PdAsBr (P212121) / LAK (remark: doubtful: it includes the strain energy of another functional's geometry) / heat of formation: -0.26 eV atom⁻¹
W2S3Se (Cm) / GGA-PBEsol (remark: doubtful: it includes the strain energy of another functional's geometry) / heat of formation: -0.84 eV atom⁻¹